Calculated properties

compound  case  theory  remark  result
Rh(100) surface carrying 0.9 adsorbed bromine atoms per nm², with no termination before adsorption  reaction HBr(g) → Br(surface) + 1/2 H2(g), lateral cell area of 1.15 nm²  RPBE//r²SCAN+rVV10  r2SCAN+rVV10 missed its lab check  avg. reaction energy, zero to current coverage -1.40 eV
polar orthorhombic (Pca21) HfO2 with Y on 12.5% of the cation sites, Ge on 6.25% of the cation sites and compensating vacancies on 3.12% of the O sites  stress-free, one quasi-random Hf26Y4Ge2O62 cell  LDA  not checked against measurements  K_VRH 200 GPa; Hill-averaged shear modulus 86 GPa